formula, theory, remark, result
reaction SiC* → C* + Si* on Si-terminated TaSi2(10-12), rev-vdW-DF2, this method missed its lab check; the saddle has no imaginary mode on a rigid slab; the surface itself rearranges, reaction barrier measured from the adsorbed reactant 1.23 eV
the reaction SiH3CH3* → CH3* + SiH3* on Si-terminated C49-TiSi2(021) (axes a < c < b), rev-vdW-DF2, this method missed its lab check, "reaction barrier measured from the adsorbed reactant 1.45 eV; apparent activation barrier, referenced to the gas-phase reactant 1.12 eV"
Mo(NH)F₂* → MoNF₂* + H* on the Mo/N-terminated β-Mo₂N(001) surface, rev-vdW-DF2, "this method missed its lab check; the barrier may be too low, as DFT didn't follow the whole path", reaction barrier measured from the adsorbed reactant 1.13 eV
CH₃C(C)NC* fragmentation step giving CH₃CC* + CN* on a CoAl(110) slab with an Al/Co mixed termination, rev-vdW-DF2, this method missed its lab check; the program warned about an electronic state, reaction barrier measured from the adsorbed reactant 0.79 eV
IrO(CH₂CHCHCH₂)* → Ir(CH₂CHCHCH₂)* + O* on Ir(211), rev-vdW-DF2, "this method missed its lab check; the barrier may be far too high, as the path may not begin at the reactant's lowest pose", reaction barrier measured from the adsorbed reactant 0.68 eV
PF₂* → PF* + F* on Rh(111), optB88-vdW//rev-vdW-DF2, the same calculation in rev-vdW-DF2 missed its lab check, reaction barrier measured from the adsorbed reactant 0.80 eV
Ti(C₆H₆)₂* decomposition to Ti(C₆H₆)* and C₆H₆* over the Si-terminated (210) facet of TiSi (lattice parameters ordered b < c < a), optB88-vdW//rev-vdW-DF2, the same calculation in rev-vdW-DF2 missed its lab check; DFT didn't follow the whole path, "reaction barrier measured from the adsorbed reactant 0.55 eV; apparent activation barrier, referenced to the gas-phase reactant -0.56 eV"
*Al(CH₃O)Cl → *Al(CH₃O) + *Cl on Al₃Ta(110) (Al-terminated), RPBE//rev-vdW-DF2, the top lies below the separated reactants or products, reaction barrier measured from the adsorbed reactant 0.81 eV